Relaxed structures from a DFT study of the step O-H* + AlMe3 → O-AlMe2* + CH4 on hydroxylated monoclinic HfO2(-111), with 2.3 terminal OH and 2.3 bridging OH per nm²

They can include metastable forms, forms that only their symmetry keeps from distorting, and reference structures, such as a clean host or a free molecule. Many lattices were held, and may come from another functional. Learned potentials proposed many of the starting structures, and made any amorphous part.

A slab (1 Al, 2 C, 17 H, 36 Hf and 78 O atoms), relaxed in r2SCAN+rVV10 with the first 45 atoms held:
134
Lattice="11.8704 0 0 -4.9449 11.0328 0 0 0 24" pbc="T T F"
H 5.751 0.775 4.754
H 0.148 4.439 4.75
H 6.411 8.122 4.751
O 6.536 0.742 5.306
O 0.933 4.409 5.303
O 7.196 8.091 5.304
H 7.313 2.317 5.539
H 1.708 5.995 5.537
H -3.897 9.674 5.537
O 7.827 3.063 5.944
O 2.221 6.74 5.943
O -3.384 10.418 5.944
O 10.59 0.437 6.467
O 4.985 4.115 6.467
O -0.62 7.793 6.467
O 4.18 0.523 6.641
O -1.425 4.201 6.641
O 4.84 7.878 6.641
Hf 9.5 2.307 7.013
Hf 3.895 5.984 7.013
Hf -1.71 9.662 7.013
O 1.743 1.992 7.059
O 8.008 5.67 7.058
O 2.403 9.348 7.057
Hf 6.26 0.164 7.235
Hf 3.756 2.563 7.218
Hf 0.655 3.841 7.234
Hf -1.849 6.241 7.217
Hf 6.92 7.519 7.234
Hf 4.416 9.918 7.217
O 8.253 0.694 7.278
O 2.648 4.372 7.278
O -2.957 8.05 7.277
Hf 0.508 0.409 7.537
Hf 6.774 4.087 7.537
Hf 1.168 7.764 7.537
O 5.817 2.116 7.938
O 0.213 5.793 7.937
O 6.478 9.47 7.937
O -0.556 2.245 8.128
O 5.71 5.923 8.128
O 0.104 9.6 8.128
O 8.502 3.201 8.478
O 2.897 6.879 8.478
O -2.708 10.556 8.478
O 3.696 2.766 9.184
O -1.904 6.441 9.184
O 4.362 10.121 9.185
O 6.609 0.145 9.534
O 1.006 3.827 9.533
O 7.274 7.517 9.538
O 0.208 0.295 9.689
O 6.468 3.979 9.689
O 0.865 7.652 9.687
Hf 5.491 1.981 10.042
Hf -0.11 5.654 10.042
Hf 6.147 9.334 10.041
Hf -0.27 2.278 10.292
Hf 5.995 5.962 10.31
Hf 0.388 9.629 10.291
O 4.223 0.412 10.363
O 9.625 1.681 10.424
O -1.379 4.09 10.367
O 4.021 5.36 10.432
O 4.882 7.77 10.351
O -1.597 9.039 10.421
Hf 8.509 3.498 10.502
Hf 2.911 7.171 10.508
Hf -2.697 10.856 10.496
Hf 8.358 0.119 10.73
Hf 2.754 3.795 10.733
Hf -2.849 7.464 10.73
O 1.768 1.797 11.1
O 8.031 5.48 11.09
O 2.424 9.148 11.102
O 7.235 1.952 11.241
O 1.635 5.628 11.252
O -3.982 9.308 11.284
O 4.541 3.003 11.587
O -1.052 6.687 11.588
O 5.213 10.353 11.597
O -0.282 2.525 12.323
O 5.981 6.251 12.335
O 0.357 9.868 12.324
O 8.804 3.516 12.661
O 3.207 7.199 12.692
O -2.41 10.881 12.657
O 2.421 3.655 12.83
O -3.165 7.344 12.827
O 3.076 11.023 12.812
Hf 2.125 9.035 13.248
Hf 1.466 1.69 13.256
Hf 7.718 5.364 13.254
O 5.586 1.381 13.472
Hf 7.585 1.926 13.537
O -0.01 5.069 13.468
Hf 1.989 5.607 13.547
Hf -3.622 9.294 13.492
Hf 4.489 3.206 13.553
Hf -1.11 6.879 13.553
O 6.269 8.76 13.582
Hf 5.144 10.579 13.558
O 6.498 3.749 13.71
O 0.252 0.093 13.758
Hf -1.265 3.473 13.777
O 0.894 7.449 13.755
Hf -0.602 10.825 13.783
Hf 5.015 7.138 13.88
O 9.658 1.568 14.151
O 4.052 5.225 14.157
O -1.598 8.938 14.189
O 3.258 1.654 14.319
O -2.331 5.334 14.306
O 3.907 9.059 14.275
O 0.416 2.721 14.837
O 6.75 6.316 14.776
O 1.07 10.069 14.837
H 0.928 3.474 15.239
H 1.587 10.82 15.238
O 7.29 1.34 15.466
O 1.686 5.026 15.474
O -3.867 8.737 15.575
H 8.075 1.306 16.019
H 2.469 4.982 16.03
H -2.995 8.768 15.988
H 4.2 7.343 16.191
Al 7.017 7.315 16.21
C 5.106 7.773 16.658
H 4.872 8.833 16.785
H -2.784 6.274 17.331
C 8.073 6.537 17.657
H 5.066 7.316 17.659
H 7.618 5.611 18.027
H 8.177 7.2 18.524

A slab (1 Al, 2 C, 17 H, 36 Hf and 78 O atoms), relaxed in rev-vdW-DF2 with the first 45 atoms held:
134
Lattice="11.8704 0 0 -4.9449 11.0328 0 0 0 24" pbc="T T F"
H 5.751 0.775 4.754
H 0.148 4.439 4.75
H 6.411 8.122 4.751
O 6.536 0.742 5.306
O 0.933 4.409 5.303
O 7.196 8.091 5.304
H 7.313 2.317 5.539
H 1.708 5.995 5.537
H -3.897 9.674 5.537
O 7.827 3.063 5.944
O 2.221 6.74 5.943
O -3.384 10.418 5.944
O 10.59 0.437 6.467
O 4.985 4.115 6.467
O -0.62 7.793 6.467
O 4.18 0.523 6.641
O -1.425 4.201 6.641
O 4.84 7.878 6.641
Hf 9.5 2.307 7.013
Hf 3.895 5.984 7.013
Hf -1.71 9.662 7.013
O 1.743 1.992 7.059
O 8.008 5.67 7.058
O 2.403 9.348 7.057
Hf 6.26 0.164 7.235
Hf 3.756 2.563 7.218
Hf 0.655 3.841 7.234
Hf -1.849 6.241 7.217
Hf 6.92 7.519 7.234
Hf 4.416 9.918 7.217
O 8.253 0.694 7.278
O 2.648 4.372 7.278
O -2.957 8.05 7.277
Hf 0.508 0.409 7.537
Hf 6.774 4.087 7.537
Hf 1.168 7.764 7.537
O 5.817 2.116 7.938
O 0.213 5.793 7.937
O 6.478 9.47 7.937
O -0.556 2.245 8.128
O 5.71 5.923 8.128
O 0.104 9.6 8.128
O 8.502 3.201 8.478
O 2.897 6.879 8.478
O -2.708 10.556 8.478
O 3.692 2.765 9.197
O -1.909 6.441 9.198
O 4.357 10.12 9.198
O 6.613 0.146 9.548
O 1.01 3.828 9.546
O 7.277 7.517 9.552
O 0.207 0.29 9.705
O 6.468 3.975 9.704
O 0.865 7.649 9.702
Hf 5.491 1.98 10.056
Hf -0.11 5.653 10.056
Hf 6.147 9.333 10.055
Hf -0.268 2.278 10.316
Hf 5.997 5.962 10.333
Hf 0.39 9.63 10.315
O 4.219 0.41 10.383
O 9.624 1.675 10.439
O -1.383 4.088 10.387
O 4.02 5.354 10.447
O 4.878 7.769 10.374
O -1.597 9.033 10.436
Hf 8.503 3.491 10.521
Hf 2.904 7.164 10.526
Hf -2.703 10.848 10.515
Hf 8.357 0.113 10.762
Hf 2.752 3.789 10.765
Hf -2.851 7.458 10.762
O 1.765 1.794 11.131
O 8.029 5.477 11.121
O 2.422 9.145 11.134
O 7.23 1.944 11.278
O 1.629 5.621 11.289
O -3.986 9.299 11.32
O 4.546 2.998 11.623
O -1.049 6.681 11.623
O 5.216 10.346 11.632
O -0.291 2.517 12.361
O 5.973 6.242 12.373
O 0.349 9.861 12.362
O 8.805 3.511 12.697
O 3.208 7.192 12.726
O -2.409 10.875 12.693
O 2.421 3.647 12.874
O -3.167 7.335 12.873
O 3.075 11.014 12.858
Hf 1.464 1.682 13.303
Hf 7.716 5.357 13.302
Hf 2.124 9.027 13.294
O 5.586 1.371 13.516
O -0.01 5.058 13.512
Hf -3.621 9.288 13.548
Hf 7.586 1.92 13.593
Hf 4.486 3.194 13.6
Hf 1.989 5.601 13.602
Hf -1.113 6.867 13.6
O 6.269 8.75 13.631
Hf 5.141 10.567 13.605
O 0.249 0.087 13.816
Hf -1.268 3.46 13.838
O 6.497 3.743 13.774
O 0.893 7.442 13.816
Hf -0.604 10.812 13.844
Hf 5.012 7.126 13.934
O 9.653 1.559 14.219
O 4.046 5.218 14.224
O -1.599 8.927 14.253
O 3.904 9.045 14.34
O 3.256 1.643 14.385
O -2.334 5.323 14.374
O 6.746 6.309 14.836
O 0.419 2.712 14.899
O 1.073 10.061 14.899
H 0.935 3.481 15.306
H 1.595 10.826 15.305
O 7.278 1.321 15.532
O 1.673 5.006 15.539
O -3.865 8.737 15.644
H 8.067 1.288 16.099
H 2.459 4.966 16.11
H -2.98 8.772 16.053
Al 7.019 7.297 16.3
H 4.203 7.353 16.275
C 5.11 7.771 16.767
H 4.895 8.844 16.888
H -2.756 6.219 17.375
C 8.102 6.489 17.725
H 5.047 7.312 17.774
H 7.638 5.556 18.09
H 8.225 7.147 18.603

A slab (1 Al, 2 C, 17 H, 36 Hf and 78 O atoms), relaxed in PBEsol with the first 45 atoms held:
134
Lattice="11.8704 0 0 -4.9449 11.0328 0 0 0 24" pbc="T T F"
H 5.751 0.775 4.754
H 0.148 4.439 4.75
H 6.411 8.122 4.751
O 6.536 0.742 5.306
O 0.933 4.409 5.303
O 7.196 8.091 5.304
H 7.313 2.317 5.539
H 1.708 5.995 5.537
H -3.897 9.674 5.537
O 7.827 3.063 5.944
O 2.221 6.74 5.943
O -3.384 10.418 5.944
O 10.59 0.437 6.467
O 4.985 4.115 6.467
O -0.62 7.793 6.467
O 4.18 0.523 6.641
O -1.425 4.201 6.641
O 4.84 7.878 6.641
Hf 9.5 2.307 7.013
Hf 3.895 5.984 7.013
Hf -1.71 9.662 7.013
O 1.743 1.992 7.059
O 8.008 5.67 7.058
O 2.403 9.348 7.057
Hf 6.26 0.164 7.235
Hf 3.756 2.563 7.218
Hf 0.655 3.841 7.234
Hf -1.849 6.241 7.217
Hf 6.92 7.519 7.234
Hf 4.416 9.918 7.217
O 8.253 0.694 7.278
O 2.648 4.372 7.278
O -2.957 8.05 7.277
Hf 0.508 0.409 7.537
Hf 6.774 4.087 7.537
Hf 1.168 7.764 7.537
O 5.817 2.116 7.938
O 0.213 5.793 7.937
O 6.478 9.47 7.937
O -0.556 2.245 8.128
O 5.71 5.923 8.128
O 0.104 9.6 8.128
O 8.502 3.201 8.478
O 2.897 6.879 8.478
O -2.708 10.556 8.478
O 3.699 2.77 9.184
O -1.902 6.448 9.185
O 4.363 10.124 9.185
O 6.61 0.15 9.535
O 1.008 3.832 9.534
O 7.274 7.519 9.54
O 0.211 0.296 9.687
O 6.473 3.98 9.689
O 0.869 7.653 9.686
Hf 5.491 1.979 10.036
Hf -0.111 5.653 10.037
Hf 6.148 9.33 10.035
Hf -0.266 2.283 10.292
Hf 5.998 5.967 10.316
O 4.879 7.77 10.346
Hf 0.392 9.634 10.292
O 4.22 0.413 10.355
O 9.627 1.684 10.431
O -1.382 4.091 10.355
O 4.023 5.364 10.441
O -1.593 9.042 10.429
Hf 8.506 3.499 10.504
Hf 2.907 7.172 10.512
Hf -2.701 10.856 10.5
Hf 8.361 0.123 10.732
Hf 2.756 3.8 10.737
Hf -2.848 7.471 10.736
O 1.763 1.8 11.104
O 8.028 5.483 11.094
O 2.418 9.151 11.106
O 7.235 1.951 11.247
O 1.633 5.629 11.259
O -3.982 9.307 11.285
O 4.544 3.001 11.584
O -1.053 6.683 11.586
O 5.214 10.348 11.592
O -0.282 2.543 12.321
O 5.982 6.261 12.343
O 0.356 9.88 12.325
O 8.804 3.52 12.662
O 3.209 7.204 12.696
O -2.411 10.884 12.662
O 2.428 3.66 12.826
O -3.16 7.35 12.831
O 3.082 11.026 12.809
Hf 1.463 1.696 13.262
Hf 7.719 5.363 13.256
Hf 2.12 9.041 13.255
O 5.588 1.391 13.485
Hf 7.589 1.93 13.528
Hf 4.488 3.205 13.549
O -0.007 5.08 13.482
Hf 1.994 5.613 13.538
Hf -3.616 9.303 13.495
Hf -1.111 6.878 13.55
O 6.273 8.769 13.599
Hf 5.143 10.579 13.551
O 6.5 3.749 13.722
O 0.247 0.101 13.754
Hf -1.258 3.474 13.787
O 0.896 7.451 13.767
Hf -0.596 10.827 13.794
Hf 5.017 7.145 13.898
O 9.654 1.573 14.161
O 4.046 5.231 14.171
O -1.598 8.941 14.203
O 3.262 1.661 14.316
O -2.329 5.337 14.304
O 3.909 9.064 14.273
O 0.426 2.739 14.83
O 6.754 6.311 14.781
O 1.081 10.09 14.831
H 0.955 3.538 15.21
H 1.616 10.884 15.209
O 7.29 1.261 15.445
O 1.685 4.943 15.453
O -3.858 8.751 15.574
H 8.105 1.195 15.971
H 2.499 4.87 15.979
H -2.958 8.754 15.954
H 4.158 7.328 16.172
Al 7.005 7.333 16.213
C 5.074 7.774 16.625
H 4.83 8.839 16.756
H 9.041 6.28 17.418
H 5.054 7.31 17.633
C 8.019 6.584 17.712
H 7.527 5.68 18.113
H 8.121 7.291 18.556
